First-principles data

crystal	case	method	remark	result
Cu(111) (clean surface)	octylphosphonic acid adsorbed, 1.48 nm² cell	RPBE//r²SCAN+rVV10	not checked against measurements; crowded by its periodic images	non-dissociative adsorption energy (negative if bound) 0.54 eV
rutile TiO2 codoped with 4 Ga_Ti and 4 Ta_Ti per 8 f.u.	lowest arrangement found, stress-free, space group P-421m, the ideal rutile cell's axes a ≤ b, single domain at 0 K and fixed strain	r²SCAN+rVV10 with PBEsol's Born charges and ε∞	this method missed its lab check; undoped rutile TiO2 comes out much too soft	mean zero-frequency dielectric permittivity ε(0) 30.5; εs along a 34.1; zero-frequency dielectric constant for E ∥ b 34.1; zero-frequency relative permittivity for E ∥ c 23.3
the gas-phase reaction NbCl5(NMe3) → NbCl5 + NMe3	-	ωB97M(2)//PBE0-D3(BJ)	not checked against measurements	bond-breaking enthalpy at 298 K 100.5 kJ/mol
an O vacancy in amorphous In-Ga-Zn oxide (In:Ga:Zn = 2:1:2)	mean over 4 sites with 2 In + 1 Zn around the O site, Fermi level at the conduction band minimum, against ½O2	HSE06	a learned potential made the glass; not checked against measurements	energy required to form the defect in charge state +2 2.83 eV
gas-phase dissociative electron attachment e⁻ + SiMe2(OEt) → SiMe2 + OEt⁻	-	B2GP-PLYP-D3(BJ)//ωB97X-D3(BJ)	not checked against measurements	thermochemical threshold Eth(0 K) 2.22 eV
Ru(0001) (clean surface)	reaction HfCp(NMe2)3 → C11H22HfN3* + H* (by C-H scission; HfCp(NMe2)3 = (cyclopentadienyl)tris(dimethylamido)hafnium), 1.01 nm² cell, gas at 10 Pa	transition-state theory on r²SCAN+rVV10	this method missed its lab check on sticking probabilities; crowded by its periodic images	Arrhenius parameter Ea for the rate constant from the adsorbed state at 250 °C 0.30 eV; log10 of the frequency factor for reaction of the adsorbed molecule in s⁻¹ at 250 °C 13.1; decadic logarithm of the rate coefficient in s⁻¹ for reaction out of the adsorbed state at 250 °C 10.2; log10 of the reverse rate constant in s⁻¹ at 250 °C 3.3; log10 of the reactive uptake coefficient at 250 °C 0.0
the reaction SiCl* + H* → HCl* + Si* on Rh(111)	-	RPBE//rev-vdW-DF2	only an estimate, as no saddle converged; the top lies below the separated reactants or products	transition-state energy relative to the separately adsorbed reactants 1.68 eV
gas-phase DEA reaction SiClI2 + e⁻ → SiI2 + Cl⁻	-	ωB97M-V//ωB97X-D3(BJ)	not checked against measurements	thermochemical threshold Eth(0 K) -0.71 eV
V_O near the SiO2/4H-SiC interface, polar (0001) and (000-1) faces	4.0 Å into the amorphous SiO2 from interface 1, the Si face, (0001), of 4H-SiC against SiO2, at a site bonded to 2 Si	HSE06	one site in one model; this method missed its lab check	isotropic 29Si hyperfine parameter at the most spin-polarized atom in charge state +1 -1263.6 MHz
a-HfO2 with an OH site density of 6.7 sites/nm²	reaction [C4H10O3P]* + Ru(tmm)(CO)3 → [C4H10O3P]Ru(tmm)(CO)2* + CO (Ru(tmm)(CO)3 = tricarbonyl(trimethylenemethane)ruthenium) at a full inhibitor layer of butylphosphonic acid (bound by BuPO3H2 + OH* → PC4H10O3* + H2O; 3.3 per nm²), less one molecule per cell,, 1.19 nm² cell, gas at 10 Pa	transition-state theory on r²SCAN+rVV10	not checked against measurements; an unconfirmed saddle; one patch of a glass that a learned potential made; with estimated vibrations	Arrhenius parameter Ea for the rate constant from the adsorbed state at 250 °C 1.86 eV; log10 of the frequency factor for reaction of the adsorbed molecule in s⁻¹ at 250 °C 13.2; decadic logarithm of the rate coefficient in s⁻¹ for reaction out of the adsorbed state at 250 °C -4.8; log10 of the reverse rate constant in s⁻¹ at 250 °C 9.3; log10 of the reactive uptake coefficient at 250 °C -14.9
dissociation of adsorbed SiHCl2 into SiHCl* and Cl* on Si-terminated Mo3Si(110)	-	harmonic transition-state theory on r²SCAN+rVV10//rev-vdW-DF2	the same calculation in rev-vdW-DF2 missed its lab check on barriers	log10 of the forward rate coefficient in s⁻¹ at 200 °C 10.6; log10 of the forward rate coefficient in s⁻¹ at 300 °C 10.9; log10 of the forward rate coefficient in s⁻¹ at 400 °C 11.2; 300 °C reverse rate constant per site at unit coverages, log10(k/s⁻¹) 10.3
Lu-substituted wurtzite AlN (16.7% cation-site substitution)	(0001) film at -1% biaxial strain, one quasi-random Al40Lu8N48 cell, single domain	r²SCAN+rVV10	-	clamped-ion piezoelectric coefficient e33 -0.53 C/m²; relaxed-ion minus clamped-ion piezoelectric constant e33 2.14 C/m²; clamped-ion elastic constant C33 431 GPa
initially bare CoSi2(111), ending in a Si-Co-Si trilayer, after adsorbing 16.4 F per nm²	reaction F(g) → F(surface), 1.10 nm² cell	rev-vdW-DF2//r²SCAN+rVV10	not checked against measurements; a rebuilt layer, which a real surface needn't reach; r2SCAN+rVV10's magnetism here may be an artefact	ΔEr averaged over coverage from 0 to this value -5.10 eV
gaseous LuCl	name: lutetium monochloride	ωB97M-V//ωB97X-D3(BJ)	-	ΔE_relax (cation, neutral geometry → cation geometry) -0.05 eV
gaseous Mn(CO)4⁺	quintet, cation of: tetracarbonylmanganese	ωB97X-D3(BJ)	a ground state's spin is unsure	Mn–C distance (center to ligand) 2.100 Å; smallest angle between two Mn–C bonds at the same Mn atom 101 °; max. bond angle C-Mn-C 127 °
clean (100)-oriented TiN surface	reaction [CH3O]* + Mo(PhEt)2 → [CH3O]Mo(PhEt)* + PhEt (Mo(PhEt)2 = bis(ethylbenzene)molybdenum) at a full inhibitor layer of trimethoxy(propyl)silane (bound by Si(nPr)(OMe)3 → SiC5H13O2* + CH3O*; 1.7 per nm²), 1.78 nm² cell, gas at 10 Pa	transition-state theory on rev-vdW-DF2//r²SCAN+rVV10	not checked against measurements; no saddle was found; the products lie above the transition state; with estimated vibrations	common logarithm of the net per-site reaction rate in s⁻¹ at 150 °C, competition from other reactions ignored -18.5; common logarithm of the net per-site reaction rate in s⁻¹ at 250 °C, competition from other reactions ignored -15.3; common logarithm of the net per-site reaction rate in s⁻¹ at 350 °C, competition from other reactions ignored -13.0
elementary step SiCl2* → SiCl* + Cl* on NiSi(111) (Ni/Si termination, Si precoverage 13.0 nm⁻²)	1.16 nm² cell	optB88-vdW//rev-vdW-DF2	the same calculation in rev-vdW-DF2 missed its lab check on clean surfaces' barriers	activation energy from the adsorbed reactant 0.63 eV; transition-state energy relative to the separately adsorbed products 0.83 eV; apparent activation energy relative to the gas-phase reactant -1.53 eV; ΔΔE_TS (covered − clean, each vs. gas phase) 0.41 eV
HF on a free-standing MoSe2 monolayer	coverage 0.66 per nm², intact	r²SCAN+rVV10 in VASP	not checked against measurements	adsorption energy E_ads (negative = exothermic) -0.16 eV
Σ59 (553)[1-10] symmetric tilt grain boundary in fcc Ir	-	r²SCAN	this method missed its lab check	grain boundary energy 1.549 J/m^2; ΔV/A 0.30 Å
m-HfO2(001)/a-SiO2 heterostructure	O atom (bonded to 2 Si at 1.63 to 1.67 Å with an angle of 117°; 1.2 Å into the amorphous SiO2 from the interface) in a stack	HSE06	one small model of the interface	q_IAO(O) in the ground state -0.93 e
the gas-phase oxidative addition Rh(C2H4)Cp + SiH2Cl2 → RhH(SiHCl2)(C2H4)Cp	-	r²SCAN-D4//ωB97X-D3(BJ)	the same calculation in ωB97M-V missed its lab check on transition metals' reaction enthalpies	enthalpy change of the reaction at 298 K -216.7 kJ/mol
Ca/Ti co-substituted GaN in the layered hexagonal phase, kept flat, with cation-site fractions of 25% and 25%, respectively	stress-free, one quasi-random Ga24Ca12Ti12N48 cell	HSE06 on r²SCAN+rVV10 geometries	this method missed its lab check	theoretical energy band gap (counting any defect levels) 1.9 eV
B3-type Al0.67Sc0.33N:Si with cation-site occupancies of 12.5% Si and 4.17% compensating vacancies	stress-free, one quasi-random Al24Sc16Si6N48 cell	r²SCAN+rVV10	-	ECN of Al 3.9; mean interatomic distance from Al to its bonded neighbors 1.900 Å; ECN of Sc 3.9; mean interatomic distance from Sc to its bonded neighbors 2.072 Å; ECN of Si 3.9; mean interatomic distance from Si to its bonded neighbors 1.772 Å
monolayer α-In2Se3	at -1% biaxial strain, uniform polarization reversal at fixed lattice, starting with the fourfold metal below and sixfold above, s is the path length over all atoms	r²SCAN+rVV10	not checked against measurements	height of the middle anion above the metals' mean at s = 1.9 Å 0.14 Å; height of the middle anion above the metals' mean at s = 2.21 Å 0.07 Å; height of the middle anion above the metals' mean at s = 2.53 Å 0.00 Å
β-SiC	As_i	HSE06	the guest may have taken a host atom's site	nearest-neighbor As-C distance (charge state +5) 1.90 Å; nearest-neighbor As-Si distance (charge state +2) 2.20 Å; nearest-neighbor As-Si distance (charge state +1) 2.20 Å
Si dangling-bond defect (one Ge, one O and one Si neighbor) after Cl addition near the boundary between HfO2/SiO2 and Si0.75Ge0.25(001) strained to the Si lattice parameter	0.6 Å into the Si0.75Ge0.25 from interface 1, the upper (001) face of Si0.75Ge0.25 against SiO2	r²SCAN	one site in one model; shallow levels aren't counted; a lower structure may be missing	charge state stable throughout the band gap of Si0.75Ge0.25 0.00 e
amorphous multicomponent oxide with In, Ga and Zn cations in a mole ratio of 1:3:2	O atom (neighbours Ga at 1.89 Å (which has 4 O), Ga at 1.90 Å (4 O), Zn at 2.26 Å (5 O), In at 2.37 Å (4 O); 2.73 Å from the defect) at an O vacancy (charge +1; the missing O was bonded to 1 In and 2 Ga; nearest metals In at 2.1 Å, Ga at 2.1 Å, Ga at 2.8 Å, Ga at 3.2 Å and Ga at 3.3 Å)	HSE06 on r²SCAN geometries	not checked against measurements; a learned potential made the glass; it may ionize in a larger cell; this form is never the stable one in HSE06	¹⁷O Fermi contact term -161 MHz; oxygen-17 principal hyperfine parameter A of smallest magnitude -149 MHz; intermediate-magnitude principal value of the ¹⁷O hyperfine tensor -149 MHz; largest-magnitude principal value of the ¹⁷O hyperfine tensor -185 MHz
β-Si3N4	Fe_i, charge -2, spin 1, about Cs symmetry, nucleus: Si with 4 N at 1.71 to 1.79 Å and 1 Fe at 2.35 Å, 2.35 Å from the atom with the most spin	PBEsol on HSE06 geometries	the isotropic part lacks core polarization	isotropic ²⁹Si hyperfine parameter A_iso 6.03 MHz; b(²⁹Si) (A∥ = a + 2b) -0.33 MHz
neutral Mg atom interacting with a neutral Tl atom in vacuum	lowest electronic state found, the interaction energy over the bare nuclei's repulsion	scalar-relativistic r²SCAN	not checked against measurements; lacks spin-orbit coupling, which matters here	V(r)/[Z₁Z₂e²/(4πε₀r)] at a separation of 1.5 Å 0.00182; V(r)/[Z₁Z₂e²/(4πε₀r)] at a separation of 1.6 Å 0.00135; V(r)/[Z₁Z₂e²/(4πε₀r)] at a separation of 1.8 Å 0.000747; V(r)/[Z₁Z₂e²/(4πε₀r)] at a separation of 2 Å 0.000382; V(r)/[Z₁Z₂e²/(4πε₀r)] at a separation of 2.2 Å 0.000154; V(r)/[Z₁Z₂e²/(4πε₀r)] at a separation of 2.4 Å 1.91e-05
clean C54 TiSi2(001) surface	N atom (bonded to H, C and N, and to Ti of the surface) of intact adsorbed benzotriazole, coverage 0.64 per nm²	r²SCAN ΔSCF on r²SCAN+rVV10 geometries	not checked against measurements; the thin slab distorts; the surface is metastable, as it has a lower form	core-level N 1s binding-energy shift (relative to N bonded to H, C and N in gaseous benzotriazole, after adding the adsorbate-free surface's work function) -2.46 eV; initial-state part of the N 1s shift (relative to N bonded to H, C and N in gaseous benzotriazole, after adding the adsorbate-free surface's work function) 0.15 eV; final-state (screening) part of the N 1s shift (relative to N bonded to H, C and N in gaseous benzotriazole, after adding the adsorbate-free surface's work function) -2.61 eV
amorphous multicomponent oxide with In, Ga and Zn cations in a mole ratio of 4:1:1	O atom (bonded to 3 In and 1 Ga; 3.53 Å from the defect) at an O vacancy (charge +2; the missing O was bonded to 3 In and 1 Ga; nearest metals Ga at 1.6 Å, In at 2.1 Å, In at 2.5 Å, In at 2.8 Å and In at 3.3 Å)	HSE06 on r²SCAN geometries	such values missed their lab check; a learned potential made the glass; the sign means little, as η is near 1	C_Q(¹⁷O) 1.57 MHz
H-terminated Si(001)-(2×1)	band of the scissor of SiH2 bonded to two Si (one mode per cell) at the reacting site before the step H* + H* → H2(g) (with one atom from each of two neighbouring top atoms that aren't dimerised (SiH-H and GeH-H); each site atom also has an outer H), 2.4 nm² cell	r²SCAN+rVV10	not checked against measurements; this method's intensities are noisy on Si and Ge, and weak ones by twofold or more	IIR per cell (E ⊥ surface) 14 km/mol